Al4Ca intermetallic (I4/mmm), Al lattice sites left vacant at random, defect-to-lattice-site ratio 6.0:100, corresponding to 8% of the aluminum positions; DFT-PBEsol (remark: the lattice partly rebuilt itself on relaxing; a cell changed shape, which a film might not allow); typical nearest-neighbor distance d(Ca–Ca): 4.16 Å; typical nearest-neighbor distance from Ca to Al: 3.15 Å; typical nearest-neighbor distance d(Al–Al): 2.62 Å